1. trigonal Mg4GeSiO8 (P3m1, #156), neutral Si-on-Mg antisite (site 1 of 2), 28-atom supercell, elemental reference states: SevenNet-0 (machine-learned potential) E_f 5.08 eV
2. W, neutral single vacancy, 32-atom supercell, elemental reference states: GFN1-xTB (tight binding) E_f 1.01 eV; vs experiment: W (Im-3m): vacancy formation energy 4 eV (positron annihilation)
3. tetragonal BaCuRuAs2 (I-4m2, #119), neutral Ru-site vacancy, 25-atom supercell, elemental reference states: RPBE (remark: doubtful: it includes the strain energy of another functional's geometry) E_f 0.23 eV
4. orthorhombic PtPd5Si3 (Amm2, #38), neutral Pd-site vacancy (site 1 of 3), 36-atom supercell, elemental reference states: rev-vdW-DF2 (remark: doubtful: it includes the strain energy of another functional's geometry) E_f 1.34 eV